Calculated properties

According to DFT-r2SCAN, CoNi3Ge2Si2 (Pm) (+1% uniaxial strain along [001]) has a DOS near E$_F$ (about ±0.2 eV) of 0.285 states/eV per atom.

According to BLYP, RhCuAl$_2$ (P4mm) (+1% (001) biaxial strain) has a DOS near E$_F$ (about ±0.2 eV) of 0.459 states/eV per atom, a ⟨v$_F$⟩ of 5.035 10⁵ m/s, a ΔE vs. the undeformed cell of 1.565 meV/atom and an avg. in-plane stress (+ = tension) of 1.730 GPa.

At the DFT-PBEsol level, LaPd$_2$Ge$_2$ (I4/mmm) (in the unit cell of LaNi$_2$Ge$_2$) shows a DOS near E$_F$ (about ±0.2 eV) of 0.511 states/eV per atom, an unscreened plasma energy averaged over polarisation directions of 5.283 eV, a free-carrier plasma energy in the ab plane of 4.460 eV, a Drude plasma energy ħω_p along the c axis of 6.630 eV, a product of resistivity and electron mean free path, averaged over directions of 11.36 10⁻¹⁶ Ω m² and a bulk resistivity × MFP, basal plane of 14.44 10⁻¹⁶ Ω m².

According to DFT-PBEsol, HfWC (P3m1) has a DOS near E$_F$ (about ±0.2 eV) of 0.363 states/eV per atom, a ⟨v$_F$⟩ of 2.261 10⁵ m/s, an isotropic shear modulus μ (Hill approximation) of 114.7 GPa, a Hill Young's modulus E$_H$ of 298.1 GPa, a C$_{11}$ of 438.3 GPa and a C$_{12}$ of 161.0 GPa.

At the WC level, rhombohedral Sb (R-3m) (+1% uniaxial strain along [11-20], other dimensions held) (remark: doubtful) shows a DOS near E$_F$ (about ±0.2 eV) of 0.079 states/eV per atom.

At the DFT (LDA) level, Li$_3$Ag (Fm$\bar{3}$m) (+0.8% (001) biaxial strain) shows a DOS near E$_F$ (about ±0.2 eV) of 0.378 states/eV per atom and a ⟨v$_F$⟩ of 7.351 10⁵ m/s.

According to DFT-PBEsol, PtPd$_2$IrSi$_4$ (Pm) has a DOS near E$_F$ (about ±0.2 eV) of 0.225 states/eV per atom.

According to DFT-PBE, HgMnTe$_2$ (R3m) (in the unit cell of CdMnTe$_2$) (remark: doubtful) has a DOS near E$_F$ (about ±0.2 eV) of 0.089 states/eV per atom and a DOS spin polarization near E$_F$ of -8.36 %.

According to DFT (LDA), AuScO$_2$ (P4mm) has a DOS near E$_F$ (about ±0.2 eV) of 0.395 states/eV per atom and a ⟨v$_F$⟩ of 2.221 10⁵ m/s.

At the DFT-PBEsol level, TaSi3C4 (P3m1) shows a DOS near E$_F$ (about ±0.2 eV) of 0.355 states/eV per atom.

According to DFT-PBE, CoPtPdAg (Pmmm) has a DOS near E$_F$ (about ±0.2 eV) of 1.185 states/eV per atom, a ⟨v$_F$⟩ of 2.805 10⁵ m/s, a DOS spin polarization near E$_F$ of -69.57 % and a highest spin magnetic moment among all atomic sites of 2.125 μ_B.

According to BLYP, WMoNi$_5$Ir (Amm2) (in the unit cell of WMoRu$_5$Ir) has a DOS near E$_F$ (about ±0.2 eV) of 1.040 states/eV per atom.